Calculated properties

| crystal | space group | case | method | remark | result | observed |
|---|---|---|---|---|---|---|
| Mg2GeO4 | Pnma | interstitial H, in the growth that favours it most | r2SCAN with HSE06 band edges | - | midgap formation energy 0.74 eV | - |
| monoclinic hafnium oxide | - | defect pair of Sn on the Hf site and S on the O site | DFT-HSE06 | a level of S_O–Sn_Hf may be missing | complex binding energy (Fermi energy at mid-gap, energy released on pairing) 0.74 eV; complex binding energy (Fermi energy at the conduction band edge, energy released on pairing) 0.52 eV; complex binding energy (neutral defects, energy released on pairing) 0.74 eV | - |
| (1 0 0) melilite-type Dy2Be2GeO7 surface | - | O-terminated, with Dy beneath | DFT-r2SCAN | - | outward relaxation of surface O atoms relative to the slab center 0.12 Å | - |
| CeYb3S6 | P21/m | (100) surface, ending in S over Yb | r2SCAN+rVV10 | - | magnetic moment within the atomic spheres of the uppermost Yb atoms 0.56 μB; magnetic moment within the atomic spheres of the uppermost Ce atoms 0.10 μB | - |
| (1 0 0) Mg2VRh5B2 surface | No. 127 | Mg-terminated, with Rh beneath | DFT-r2SCAN | - | WF 4.17 eV | - |
| monoclinic gallium oxide | - | defect pair of Mg on the Ga site and C on the O site | DFT-HSE06 | shallow levels aren't counted | lowest stable q -2 e | - |
| half-Heusler TiPtGe | No. 216 | N on the Ge site | DFT-HSE06 | - | (−3/−2) charge transition level above the VBM 1.04 eV; (−3/−2) charge transition level below the CBM 0.59 eV | - |
| Sr5Ti2N6 | C2/c | N vacancy, site 8f at 0.06 0.48 0.38, in the growth that favours it most | r2SCAN with HSE06 band edges | - | defect formation energy of the +3 charge state for EF at the valence band edge -1.27 eV; defect formation energy of the +2 charge state for EF at the valence band edge -1.44 eV; defect formation energy of the +1 charge state for EF at the valence band edge -0.25 eV; defect formation energy of the 0 charge state for EF at the valence band edge 2.15 eV | - |
| (0 2 1) Cu2SiTe3 surface | No. 9 | Te-terminated, with Cu, Te and Si beneath, from the bulk band edges | r2SCAN+rVV10 | - | EA 4.00 eV | - |
| lead sesquioxide (Pb2O3) | No. 14 | F on the O site, site 4e at 0.37 0.13 0.76 | r2SCAN with HSE06 band edges | further charges may be stable | (−1/+1) charge transition level above the VBM 1.50 eV; (−1/+1) charge transition level below the CBM 0.49 eV | - |
| rocksalt magnesium oxide | - | defect pair of a H interstitial and Al on the Mg site | DFT-HSE06 | - | complex binding energy (Al_Mg^+1 + H_i^+1 -> (Al_Mg–H_i)^+2, energy released on pairing) -0.32 eV; complex binding energy (Al_Mg^+1 + H_i^-1 -> (Al_Mg–H_i)^0, energy released on pairing) 0.71 eV | - |
| (10-10) TiMn2 Laves phase surface | - | Mn-terminated, with 2 Ti beneath | DFT-r2SCAN | - | magnetic moment within the atomic spheres of the uppermost Mn atoms 3.96 μB; magnetic moment within the atomic spheres of the uppermost Ti atoms 0.89 μB | - |
| aluminum niobate (AlNbO4) | No. 13 | (0 1 0)-oriented surface, terminated by 2 O, with Al beneath | DFT-r2SCAN | - | computed forbidden gap width at the crystal surface 3.56 eV | - |
| ordered AlAs0.5P0.5 | No. 115 | neutral P vacancy, P-rich | DFT-r2SCAN | - | E_f (unrelaxed) 4.98 eV; Δμ_tot 1 μB | - |
| Ca5Sn2As6 | No. 55 | H interstitial | r2SCAN+rVV10 with HSE06 band edges | - | (−1/+1) charge transition level above the VBM 0.69 eV; (−1/+1) charge transition level below the CBM 0.11 eV | - |
| Hf3O3N2 | No. 8 | S on the N site, site 2a at 0.82 0 0.06 | r2SCAN with HSE06 band edges | - | number of unpaired electrons per defect of charge +1 0.00; number of unpaired electrons per defect of charge 0 1; number of unpaired electrons per defect of charge -2 1; number of unpaired electrons per defect of charge -3 0.00 | - |
| cobalt disilicide (CoSi2) | No. 64 | (1 0 0)-oriented surface, terminated by half a plane of Si, with Co beneath | DFT-r2SCAN | - | WF 4.93 eV | CoSi2 (Fm-3m): work function 4.4 eV (approximate mid-value of reported values) |
| skippenite (Bi2TeSe2) | R-3m | interstitial H, in the growth that favours it most | r2SCAN+rVV10 with HSE06 band edges | - | midgap formation energy 1.15 eV | - |
| wurtzite aluminum nitride | No. 186 | defect pair of Sc on the Al site and Mg on the Al site | DFT-r2SCAN | - | (−1/0) charge transition level above the VBM 0.33 eV | - |
| zinc-blende GaAs | F-43m | B on Ga's site next to B on Ga's site | DFT-HSE06 | shallow levels aren't counted | equilibrium charge state over the whole gap 0 e | - |
| monoclinic ZrO2 | P21/c | Si on Zr's site next to interstitial O | DFT-HSE06 | the host may rearrange around Si_Zr–O_i(+2); shallow levels aren't counted | highest stable charge state 2 e | - |
| ordered MnBr0.5Cl1.5 | No. 12 | - | DFT-HSE06 | - | computed bandgap in the monolayer limit 4.31 eV | - |
| BaAsSe3 | No. 14 | Sb on the Se site, site 4e at 0.36 0.5 0.27, in the growth that favours it most | r2SCAN+rVV10 with HSE06 band edges | further charges may be stable | midgap formation energy 2.20 eV | - |
| (0 0 1) ZnTi6N4 surface | No. 63 | Ti-terminated, with N beneath | DFT-r2SCAN | - | WF 3.48 eV | - |
| α-quartz silica | - | defect pair of B on the Si site and As on the Si site | DFT-r2SCAN | the host may rearrange around As_Si–B_Si(-2) | complex binding energy (As_Si^-1 + B_Si^-1 -> (As_Si–B_Si)^-2, energy released on pairing) -0.53 eV | - |
| In3PO4 | No. 173 | O self-interstitial, in the growth that favours it most | r2SCAN with HSE06 band edges | further charges may be stable | defect formation energy of the 0 charge state for EF at the valence band edge 1.61 eV; defect formation energy of the -1 charge state for EF at the valence band edge 2.14 eV; defect formation energy of the -2 charge state for EF at the valence band edge 2.73 eV | - |
| bixbyite In2O3 | Ia-3 | Si on In's site next to Sn on In's site | DFT-r2SCAN | - | E(d = 5.08 Å) − E(nearest pair) for q = +2 (lowest found) 0.17 eV; E(d = 5.13 Å) − E(nearest pair) for q = +2 (lowest found) 0.10 eV | - |
| Dy4PdGa12 | No. 229 | neutral Dy vacancy, Dy-rich | DFT-r2SCAN | - | E_f (unrelaxed) 3.67 eV; change in total magnetic moment excluding 4f moments 0.0 μB | - |
| SrMoxCr1−xO4 (x = 0.25) | No. 88 | random solid solution | DFT-r2SCAN | - | mean Mo–O NN distance 1.77 Å; mean Cr–O NN distance 1.64 Å | - |
| Al2BiSb | No. 122 | Bi self-interstitial | r2SCAN+rVV10 with HSE06 band edges | further charges may be stable | number of unpaired electrons per defect of charge +3 0.00; number of unpaired electrons per defect of charge +2 1; number of unpaired electrons per defect of charge +1 0.00; number of unpaired electrons per defect of charge 0 1; number of unpaired electrons per defect of charge -1 0.00 | - |
| (1 1 1) half-Heusler yttrium palladium bismuthide surface | No. 216 | Bi-terminated, with Pd beneath, from the bulk band edges | DFT-r2SCAN | - | ionization potential 4.69 eV | - |
| (21-34) ordered Sr0.5Ca0.5Se surface | No. 166 | SrCaSe2-terminated, with SrCaSe2 beneath, from the bulk band edges | DFT-HSE06 | - | EA 2.12 eV | - |